{"formula": "wurtzite gallium nitride", "case": "Pd substitutional on Ga", "xc": "DFT-HSE06", "remark": "less sure for a partly filled d or f shell; a charge may not be stable; the host's gap may be too narrow", "transition level above valence band (+2/+1) [eV]": 0.04, "transition level below conduction band (+2/+1) [eV]": 3.18, "transition level above valence band (-1/-2) [eV]": 2.96, "transition level below conduction band (-1/-2) [eV]": 0.25}
{"formula": "interstitially incorporated Mo in amorphous HfAl2O5", "case": "mean over the most stable site of each cell", "xc": "DD-PBE0 on r²SCAN geometries", "remark": "not checked against measurements; a learned potential made the glass", "transition level above valence band (+5/+3) [eV]": 3.02, "transition level above valence band (+3/+2) [eV]": 4.10}
{"formula": "alpha-silicon nitride", "sg": "#159", "case": "P substitutional on N, 6c Wyckoff site, 3 Si neighbors, mean distance 1.73 Å", "xc": "DD-RSH-CAM", "remark": "not converged with the cell's size; a charge may not be stable; the carriers may be the host's own", "transition level above valence band (+4/+3) [eV]": 0.22, "transition level below conduction band (+4/+3) [eV]": 7.03, "transition level above valence band (+3/+2) [eV]": 0.24, "transition level below conduction band (+3/+2) [eV]": 7.01}
{"formula": "β-Ga2O3", "sg": "C2/m", "case": "interstitial W", "xc": "G₀W₀@r²SCAN + r²SCAN relaxation energies", "remark": "a lower state may be missing; spin-orbit coupling matters here, and is left out; less sure for a partly filled d or f shell; an unsure finite-size correction; the host's gap may be too narrow; not converged with the cell's size; not checked against measurements", "transition level above valence band (+6/+5) [eV]": 1.70}
{"formula": "2H-molybdenum diselenide", "case": "Y substitutional on Mo", "xc": "DFT-HSE06", "remark": "the carriers may be the host's own; not checked against measurements", "transition level above valence band (0/-1) [eV]": 0.29, "transition level below conduction band (0/-1) [eV]": 1.12, "transition level above valence band (-1/-2) [eV]": 0.77, "transition level below conduction band (-1/-2) [eV]": 0.65}
{"formula": "monoclinic ZrO2", "sg": "P21/c", "case": "interstitial Mn", "xc": "r²SCAN with HSE06 band edges", "remark": "a lower state may be missing; less sure for a partly filled d or f shell; a charge may not be stable; the host's gap may be too narrow", "transition level above valence band (-1/-2) [eV]": 5.06, "transition level below conduction band (-1/-2) [eV]": 0.14}
{"formula": "B on N's site beside a vacancy of N in free-standing monolayer h-BN", "xc": "DFT-HSE06", "remark": "such values missed their lab check", "transition level above valence band (+1/0) [eV]": 1.22, "transition level relative to the vacuum level (+1/0) [eV]": -5.35, "transition level above valence band (0/-1) [eV]": 4.02, "transition level relative to the vacuum level (0/-1) [eV]": -2.55}
{"formula": "theta-Al2O3", "sg": "C2/m", "case": "vacancy of Al next to interstitial H, in its lowest form at each charge", "xc": "DFT-HSE06", "remark": "not checked against measurements", "transition level above valence band (0/-1) [eV]": 1.03, "pressure coefficient of the transition level's height above the valence band (0/-1) [meV/GPa]": -13, "pressure coefficient of the transition level's depth below the conduction band (0/-1) [meV/GPa]": 58}